Computed values

DFT-HSE06 gives Mn_Hf in monoclinic hafnia (charge +2, spin 5/2, about C1 symmetry, nucleus: Mn with 6 O at 1.83 to 2.05 Å, part of the defect and with the most spin) (remark: transition-metal guests' couplings missed their lab check; the orbital term is left out, and may be large) a ⁵⁵Mn principal hyperfine coupling constant of smallest magnitude of -71.9 MHz, a manganese-55 hyperfine tensor eigenvalue with the second-largest absolute value of -82.0 MHz, a ⁵⁵Mn hyperfine matrix eigenvalue with the largest absolute value of -86.1 MHz and a core-polarisation part of the ⁵⁵Mn Fermi contact term of -152 MHz.
DFT-HSE06 gives Mn_Si in 4H-silicon carbide (4H polytype, charge -1, spin 2, on the quasi-cubic site of Si, about Cs symmetry, nucleus: Mn with 4 C at 2.01 to 2.04 Å, part of the defect and with the most spin) (remark: transition-metal guests' couplings missed their lab check; the orbital term is left out, and may be large) a ⁵⁵Mn principal hyperfine coupling constant of smallest magnitude of -39.2 MHz, a manganese-55 hyperfine tensor eigenvalue with the second-largest absolute value of -67.9 MHz, a ⁵⁵Mn hyperfine matrix eigenvalue with the largest absolute value of -115 MHz and a core-polarisation part of the ⁵⁵Mn Fermi contact term of -233 MHz.